Bi1 In1 Na2 S4 (space group P2/m), fixed Na$_{2}$BiInSe$_{4}$ cell
functional: r²SCAN
remark: without LO-TO splitting
highest-frequency Γ mode without LO–TO splitting: 249 1/cm

Mg1 P1 Rb1 (space group P4/nmm)
functional: PET-MAD-S 1.6 (machine-learned potential)
remark: without LO-TO splitting
highest-frequency Γ mode without LO–TO splitting: 332 1/cm

MgInBr2Cl (space group P4/mmm), +1% uniaxial strain along [110]
functional: GGA-PBEsol
remark: without LO-TO splitting
highest-frequency Γ mode without LO–TO splitting: 344 1/cm

In1 Mg1 Zr2 (space group Pmmm)
functional: HSE
remark: without LO-TO splitting
highest-frequency Γ mode without LO–TO splitting: 251 1/cm